First-principles data

compound  system  method  remark  initial-state In 1s binding-energy shift (relative to its element's mean in the defect-free film) [eV]  initial-state In 1s binding-energy shift (relative to the same atom without the defect) [eV]
amorphous In-Ga oxide (In:Ga = 2:1)  In atom (bonded to 5 O; 3.19 Å from the defect) at an O vacancy with one H 4.1 Å away (charge -1; as H on metal; the missing O was bonded to 1 In and 2 Ga; the metals nearest to the vacant site are In at 1.6 Å, In at 1.6 Å, In at 2.9 Å, In at 3.2 Å and Ga at 3.5 Å)  DFT-r2SCAN  not checked against measurements; a learned potential made the glass; metals trap two of the electrons, and in HSE06 such forms are almost never as stable as charge +1; without the cell's charged background, about 0.2 eV higher per unit of positive charge; with the core hole its sign may differ  0.02  -0.12